Calculated properties

beta-Si3N4 (P63/m, #176), P63 starting geometry; r²SCAN+D4 (remark: doubtful: it includes the strain energy of another functional's geometry); energy difference ΔE with respect to the P63/m phase: 0.02 meV/atom